Relaxed structures from a DFT study of the reaction SiH3Cl* → SiH2Cl* + H* on Si-terminated NbSi2(10-12) precovered with 6.5 Br per nm²

They can include metastable forms and reference structures, such as a clean host or a free molecule. Learned potentials proposed many of the starting structures, and made any amorphous part.

A slab (Br10Nb27Si60), relaxed in rev-vdW-DF2 with the first 45 atoms held:
97
Lattice="14.3393 0 0 -4.658 10.7008 0 0 0 22.5" pbc="T T F"
Si 10.837 1.617 6
Si 6.56 2.243 6.037
Si -0.275 5.184 6
Si 9.787 5.81 6.037
Si 2.952 8.751 6
Si -1.325 9.377 6.037
Si 13.782 0.504 6.487
Si 2.67 4.071 6.487
Si 5.897 7.638 6.487
Nb 8.364 0.541 6.881
Si 4.105 1.081 6.863
Nb 11.592 4.108 6.881
Si 7.332 4.648 6.863
Nb 0.479 7.674 6.881
Si 10.559 8.215 6.863
Nb 0.284 2.986 7.313
Nb 3.511 6.553 7.313
Nb 6.738 10.12 7.313
Nb 1.702 0.082 7.744
Nb 4.929 3.648 7.744
Nb 8.156 7.215 7.744
Si 9.119 3.031 7.763
Si -1.993 6.598 7.763
Si 1.234 10.165 7.763
Si 12.238 1.901 8.138
Si 1.126 5.468 8.138
Si 4.353 9.035 8.138
Si 6.803 2.023 8.588
Si 2.526 2.649 8.626
Si 10.03 5.59 8.588
Si 5.753 6.216 8.626
Si -1.082 9.157 8.588
Si 8.981 9.783 8.626
Si 9.748 0.911 9.076
Si -1.364 4.478 9.076
Si 1.863 8.045 9.076
Nb 4.331 0.947 9.47
Si 0.071 1.487 9.451
Nb 7.558 4.514 9.47
Si 3.298 5.054 9.451
Nb 10.785 8.081 9.47
Si 6.525 8.621 9.451
Nb 10.589 3.393 9.901
Nb -0.523 6.96 9.901
Nb 2.704 10.526 9.901
Nb 12.016 0.495 10.306
Si 5.073 3.441 10.341
Nb 0.895 4.063 10.279
Si 8.314 7.014 10.314
Nb 4.121 7.654 10.347
Si -2.798 10.558 10.322
Si 8.214 2.269 10.711
Si 11.447 5.858 10.698
Si 0.283 9.439 10.681
Si 12.843 3.065 11.139
Si 9.224 9.578 11.143
Si 4.995 10.225 11.111
Si 2.709 2.433 11.237
Si 5.847 5.954 11.229
Si 1.725 6.64 11.213
Si 8.997 4.835 11.722
Si -2.149 8.437 11.681
Si 5.73 1.306 11.759
Nb 0.286 1.388 12.01
Nb 3.454 4.947 12.038
Si 2.405 8.976 12.017
Si 10.456 1.884 12.072
Nb 6.865 8.578 12.089
Si -0.705 5.418 12.18
Nb 3.354 0.223 12.409
Nb 6.61 3.725 12.417
Nb 9.764 7.362 12.405
Nb 11.235 4.363 12.849
Nb 0.034 7.961 12.83
Si 12.291 0.503 12.904
Nb 8.038 0.728 12.858
Si 1.087 3.805 12.872
Si 7.435 6.2 12.99
Si 4.505 8.505 12.999
Si 4.235 2.777 13.137
Si -3.653 9.864 13.066
Si 8.926 3.05 13.502
Si -2.333 6.734 13.517
Si 0.984 10.226 13.51
Si -1.165 2.837 13.776
Si 1.343 5.973 13.856
Si 5.591 10.504 13.946
Br 3.895 6.521 14.355
Br 8.47 8.53 14.487
Br 3.288 1.542 14.921
Br 6.806 5.003 14.944
Br 6.858 0.343 15.332
Br -1.31 7.883 15.289
Br 10.149 3.842 15.353
Br -0.818 2.145 15.936
Br 1.178 5.279 16.052
Br 5.826 10.141 16.181
